With SevenNet-l3i5 (machine-learned potential), we obtain for LaPdAs (lanthanum palladium arsenide) (P6$_3$/mmc, #194) a formation energy of -1.3 eV atom⁻¹.
Calculations on ordered Cs$_2$Si$_{0.5}$Ge$_{0.5}$S$_3$ (Cm, #8) (at p = 8 GPa) with DFT (r2SCAN) (remark: without LO-TO splitting) yield a highest optical phonon frequency at Γ of 620 cm-1.
With PBEsol+D3(BJ)+SOC, we obtain for K1 S1 Se1 Y1 (R3m, #160) a V/N of 25 Å³/atom.
With DFT (PBEsol), we obtain for K$_2$AcLaTe$_4$ (potassium actinium lanthanum telluride) (P2/m, #10) a formation energy of -1.4 eV atom⁻¹.
With HISS+SOC, we obtain for As1 Ba1 Ge1 Rh2 (I4mm, #107) (+3% equibiaxial strain in (001), other strain components zero) a near-Fermi-level density of states (DOS, window half-width ≈ 0.2 eV) of 0.363 states/eV per atom, a strain energy of 25.62 meV atom⁻¹ and an average in-plane stress (tensile positive) of 5.835 GPa.
With DFT (r2SCAN), we obtain for Ba2 O2 Te1 (C2/m, #12) (remark: without LO-TO splitting) a highest optical phonon frequency at Γ of 871 cm-1.
Calculations on ordered Ba$_{0.5}$Sr$_{0.5}$SO$_3$ (R$\bar{3}$, #148) with DFT (PBEsol) yield a compression modulus of 48 GPa.
Calculations on CaZnCu (P4/nmm) with MACE-MPA-0 (machine-learned potential) yield a wavenumber of the lowest-lying optical phonon at the Brillouin zone centre (negative if imaginary) of 81.11 cm-1.